Simulation summary

transition-state theory on RPBE//r²SCAN+rVV10 predicts that the reaction O-SiHCl2* + H2O2 → O-SiCl2(OH)* + H2O (oxidant's insertion; following O-H* + SiHCl3 → O-SiHCl2* + HCl; the grafted Si is bonded to one O of the surface) on low-cristobalite SiO₂(101) carrying 4.9 single (Q³) SiOH groups per 100 Å² (1.63 nm² surface cell) (remark: not checked against measurements; a lower path may exist) has a log10 of the rate of crossing the barrier in s⁻¹ (from the gas at 1 Torr, per free site, 100 °C) of -8.2, a log10 of the rate of crossing the barrier in s⁻¹ (from the gas at 1 Torr, per free site, 200 °C) of -6.3, a log10 of the rate of crossing the barrier in s⁻¹ (from the gas at 1 Torr, per free site, 300 °C) of -5.1, a log10 of the rate of crossing the barrier in s⁻¹ (from the gas at 1 Torr, per free site, 400 °C) of -4.2, a log10 of the rate constant of crossing the barrier in s⁻¹ (from the adsorbed state, 100 °C) of -0.1 and a log10 of the rate constant of crossing the barrier in s⁻¹ (from the adsorbed state, 200 °C) of 2.4.
transition-state theory on rev-vdW-DF2//r²SCAN+rVV10 predicts that the etch step CH2F2(g) → CH2F (on 1 Ge) + F (on 1 Ge) (CH2F2 breaking its C-F bond) on bare Ge(111), with adatoms and rest atoms (2×2) (1.66 nm² supercell) (remark: not checked against measurements) has a log10 of the rate of crossing the barrier in s⁻¹ (from the gas at 1 Torr, per free site, 25 °C) of -15.3, a log10 of the rate of crossing the barrier in s⁻¹ (from the gas at 1 Torr, per free site, 250 °C) of -8.0, a log10 of the rate of crossing the barrier in s⁻¹ (from the gas at 1 Torr, per free site, 600 °C) of -3.8, a log10 of the rate constant of crossing the barrier in s⁻¹ (from the adsorbed state, 25 °C) of -8.3 and a log10 of the rate constant of crossing the barrier in s⁻¹ (from the adsorbed state, 250 °C) of 0.1.